Compound & Symmetry & Method & Remark & Highest optical phonon frequency at Γ [cm⁻¹] \\
\hline
hafnium aluminum nitride Hf$_{3}$AlN$_{2}$ & Immm, No. 71 & r2SCAN meta-GGA & without LO-TO splitting & 543 \\